First-principles data

Crystal	Symmetry	System	Method	Result
Sc2Co3Ir3B4	P6/mmm	2 + 2 superlattice	DFT (PBEsol)	D_calc 10.65 g/cm3; average nearest-neighbor distance 2.227 Å; cell parameter a 5.194 Å; c-axis length 11.83 Å; mean Ir–neighbor distance (4 nearest neighbors) 2.192 Å; mean Co–neighbor distance (4 nearest neighbors) 2.024 Å
tetragonal InAlAg₂La	I4mm	superlattice, 1/1 stacking	r2SCAN meta-GGA	D_calc 7.169 g/cm3; average nearest-neighbor distance 2.779 Å; cell parameter a 4.624 Å; c-axis length 10.76 Å; mean Al–neighbor distance (5 nearest neighbors) 2.609 Å; mean In–neighbor distance (5 nearest neighbors) 2.753 Å
Sc8FeRuCo2	P21212	2 + 2 superlattice	r2SCAN meta-GGA	D_calc 4.667 g/cm3; average nearest-neighbor distance 2.697 Å; cell parameter a 5.731 Å; lattice constant b 6.279 Å; c-axis length 12.54 Å; mean Ru–neighbor distance (10 nearest neighbors) 2.762 Å
Mn3Fe3Co2	Pmm2	1 + 1 superlattice	DFT (PBEsol)	D_calc 9.381 g/cm3; average nearest-neighbor distance 2.387 Å; cell parameter a 3.866 Å; lattice constant b 4.886 Å; c-axis length 4.219 Å; mean Mn–neighbor distance (12 nearest neighbors) 2.416 Å